DFT results

TaMoCo5Pt [Amm2], Nb substituting for Ta, 1 in 4 | r2SCAN | density of states within about 0.4 eV of the Fermi energy 0.650 states/eV per atom | spin polarization around the Fermi energy -13.45 % | net magnetic moment of the simulation cell (spin only) 16.2 μB | largest on-site spin moment 1.181 μB
LaZnIn [P63mc], Cd substituting for Zn, 1 in 8 | r2SCAN | density of states within about 0.4 eV of the Fermi energy 0.253 states/eV per atom
rhombohedral Li8TaO6 [R-3, #148] | revTPSS | density of states within about 0.4 eV of the Fermi energy 0.342 states/eV per atom
monoclinic Sc4IrCuAuIn [P2/m, #10] | optB88-vdW | density of states within about 0.4 eV of the Fermi energy 0.658 states/eV per atom
orthorhombic Pt3Pd13 [Amm2, #38], neutral Pd vacancy (site 6 of 7), 32-atom cell | r2SCAN | density of states within about 0.4 eV of the Fermi energy 1.555 states/eV per atom
Pd3Te4 [I41/amd], Cu substituting for Pd (4-fold site), 1 in 12 | r2SCAN+rVV10 | density of states within about 0.4 eV of the Fermi energy 0.530 states/eV per atom
tetragonal Sc2Ni4GaGe3 [P-4m2, #115], Zn-on-Ga substitution, 1 in 4 | r2SCAN | density of states within about 0.4 eV of the Fermi energy 0.592 states/eV per atom
cubic MgPd2Ga [Fm-3m, #225] | optPBE-vdW | density of states within about 0.4 eV of the Fermi energy 0.404 states/eV per atom
tetragonal MgZr2Al [P4/mmm, #123], neutral Zr vacancy, 36-atom cell | r2SCAN+rVV10 | density of states within about 0.4 eV of the Fermi energy 0.747 states/eV per atom
triclinic Au2Cu13 [P-1, #2], Hg-on-Au substitution, 1 in 4 | HISS | density of states within about 0.4 eV of the Fermi energy 0.219 states/eV per atom
rhombohedral Zr3NbS8 [R-3m, #166], neutral S vacancy (next to 3 Zr), 24-atom cell | HSE06 | density of states within about 0.4 eV of the Fermi energy 0.405 states/eV per atom
trigonal TaMoCN [P3m1, #156] | LDA | density of states within about 0.4 eV of the Fermi energy 0.333 states/eV per atom